Compound & Space group & System & Theory & Result \\
\hline
Al₂Te₅ (aluminum telluride) & C2/c & - & rev-vdW-DF2 & theoretical direct gap Eg^dir 0.86 eV \\
RhIrCu₂B₂ (rhodium iridium copper boride) & Cc & - & r2SCAN & volume 11.5 Å^3/atom \\
ZnAlSbTe & Pmn2₁ & - & r2SCAN & density 4.89 g/cm³; energy relative to competing phases 9 meV/atom; atomization energy per atom 2.88 eV/atom \\
CsIr₂S₄ (cesium iridium sulfide) & Pm & - & r²SCAN+rVV10 & volume 24.6 Å^3/atom \\
Ta₅C₄N & R-3m & - & r2SCAN & magnetic moment per atom 0.00 μB per atom \\
Pm₄C₂O & R-3m & - & rev-vdW-DF2 & heat of formation -1.05 eV/atom \\
Nb₂Mo₃O₁₄ (niobium molybdenum oxide) & C2 & - & HSE06 & heat of formation -2.13 eV/atom \\
MgCu₂AlSi₃AsP₈ & P-4 & - & r2SCAN & r2SCAN high-frequency relative permittivity 11.79 \\
ReCo intermetallic & P-6m2 & (10-11) slab & r2SCAN & specific surface energy 3.08 J/m² \\
Ti2Ru4SnGe & I41/amd & - & r²SCAN+rVV10 & heat of formation -0.71 eV/atom \\
NaLiS (sodium lithium sulfide) & Pnma & (001) slab & r2SCAN & specific surface energy 0.54 J/m² \\
Cu2O & C2/m & element: Cu & r²SCAN+U+rVV10 & electric field gradient Vzz at the Cu site -10.33 10²¹ V/m²; ηQ(Cu) 0.01; CQ(⁶³Cu) 54.96 MHz; nuclear quadrupole resonance (NQR) frequency of copper-63 27.48 MHz \\
chalcopyrite CuBS₂ & - & - & r²SCAN+rVV10 & magnetic moment per atom 0.00 μB per atom \\
tolovkite (IrSbS) & P2₁3 & - & HSE06 & theoretical bandgap energy 2.20 eV \\
ZrGa2Al & P4/mmm & (111) surface & r2SCAN & specific surface energy 0.76 J/m² \\
ZnSc₂Ga₂O₇ (zinc scandium gallium oxide) & P6₃mc & - & r2SCAN & bulk modulus 193 GPa \\
SrCa₂Pb₄S₇ (strontium calcium lead sulfide) & P1 & - & HSE06 & Nv*K* for holes (HSE06) 2.1; smallest eigenvalue of the HSE06 hole effective mass tensor 0.49 m₀; largest principal hole effective mass (HSE06) 0.62 m₀; minimum same-k energy spacing between the topmost valence band and the next near the valence band maximum in HSE06 0.23 eV; assured HSE06 complexity factor for holes 1.9; assured hole density-of-states effective mass (HSE06) 0.86 m₀ \\
ordered MgSe₀.₅S₀.₅ & Pmmn & - & SCAN & heat of formation -1.51 eV/atom \\
ZnTa2O6 & P321 & (10-11) surface & r2SCAN & specific surface energy 1.07 J/m² \\
Co₄Sc₃GaCr₄O₁₆ & P2 & - & r2SCAN & modulus of elasticity in shear 74 GPa; elastic modulus 197 GPa \\
GdLu6AlMo12O48 & P1 & - & r2SCAN & heat of formation -2.67 eV/atom \\
Ac₅OsS₄ (actinium osmium sulfide) & I4/m & (001) slab & r2SCAN & r2SCAN E_ads(N₂, molecular) -1.21 eV \\
Li₂Ga₂TiGeO₈ & P2₁2₁2₁ & - & r2SCAN & magnetic moment per atom 0.00 μB per atom \\
Sc₂Zr₅GeSe₁₄ & P1 & - & r2SCAN & theoretical bandgap energy 0.68 eV \\